{"formula": "Fe2CoNiPt2", "sg": "Amm2", "xc": "GAM", "remark": "doubtful: it includes the strain energy of another functional's geometry", "mixing enthalpy with respect to P63/mmc FeCoPt and P63/mmc FeNiPt [meV/atom]": -1.554}